Crystal	Space group	Case	Method	Remark	Result
Cd3S4Zn	R3m	-	DFT (r2SCAN)	without LO-TO splitting	highest optical phonon frequency at Γ 327 1/cm
N2TaV	Cmc2_1	-	DFT (r2SCAN)	-	ΔE_f -1.33 eV/atom
dilithium peroxide (LiO)	P-62m	+3% uniaxial strain along [1-100]	DFT-PBEsol	-	E_strain 2.969 meV per atom; uniaxial tensile stress (negative in compression) 4.420 GPa
AtBa2CsO6	R-3	-	hybrid DFT (HSE06)	-	elastic constant C13 17.51 GPa; elastic constant C33 73.94 GPa; elastic constant C44 16.03 GPa; Poisson's ratio ν_H in the Hill approximation 0.314; aggregate compressional wave velocity V_P 3.377 km/s; transverse acoustic velocity v_T in polycrystalline form 1.757 km/s
InSb2ScSe6	Pm	-	HLE16	-	conduction-band effective mass 0.69 m_e
Ca2HgO6Zn3	P3m1	-	CAM-B3LYP	-	theoretical lowest direct bandgap 4.242 eV
titanium(II) oxide (TiO)	P-62m	+4.5% biaxial strain in the (0001) plane	DFT-PBEsol	-	lowest zone-centre optic mode frequency (negative when imaginary) 242.2 1/cm
Ca2GaZn	Fm-3m	-	DFT (r2SCAN)	without LO-TO splitting	highest optical phonon frequency at Γ 196 1/cm
Ba10GaIn	I4/mmm	-	HSE12s	-	theoretical energy gap 0.00 eV
Cd2Hg3STe4	Cm	-0.8% uniaxial strain along [010]	DFT (r2SCAN)	-	lowest zone-centre optic mode frequency (negative when imaginary) 15.79 1/cm
Al2Te2BrI	P1	-	HSE06+D3(BJ)	-	maximum zone-centre vibrational frequency of the computational cell 449.3 1/cm
AgAlMo3Nb3	Pmm2	-	HISS	-	mean density of states in a window of roughly ±0.2 eV centred on E_F 0.808 states/eV per atom